DFT results

PBEsol gives Ge on Si's site in CoSi2 in Fm-3m (remark: not checked against measurements) a ΔEf relative to the most stable Ge site (Co-rich limit set by E_f = 0 for a native defect) of 0.00 eV, a ΔEf relative to the most stable Ge site (Si-rich limit set by E_f = 0 for a native defect) of 0.21 eV and a relative formation energy of Ge (most stable site = 0) at chemical potentials midway between the two limits of 0.00 eV.

PBEsol gives a substitutional Ge impurity at the Si site in titanium disilicide (TiSi2) in Cmcm (Si 4c site with nearest-neighbor Si at 2.51 Å) (remark: not checked against measurements) a ΔEf relative to the most stable Ge site (Ti-rich limit set by E_f = 0 for a native defect) of 0.05 eV, a ΔEf relative to the most stable Ge site (Si-rich limit set by E_f = 0 for a native defect) of 0.05 eV and a relative formation energy of Ge (most stable site = 0) at chemical potentials midway between the two limits of 0.05 eV.

r2SCAN predicts that a substitutional Ge impurity at the Si site in nickel monosilicide (NiSi) in Pnma (remark: not checked against measurements) has a ΔEf relative to the most stable Ge site (Ni-rich limit set by E_f = 0 for a native defect) of 0.00 eV, a ΔEf relative to the most stable Ge site (Si-rich limit set by E_f = 0 for a native defect) of 0.00 eV and a relative formation energy of Ge (most stable site = 0) at chemical potentials midway between the two limits of 0.00 eV.

PBEsol predicts that a substitutional Ge impurity at the Si site in titanium monosilicide (TiSi) in Pnma (remark: not checked against measurements) has a ΔEf relative to the most stable Ge site (Ti-rich limit set by E_f = 0 for a native defect) of 0.00 eV, a ΔEf relative to the most stable Ge site (Si-rich limit set by E_f = 0 for a native defect) of 0.16 eV and a relative formation energy of Ge (most stable site = 0) at chemical potentials midway between the two limits of 0.00 eV.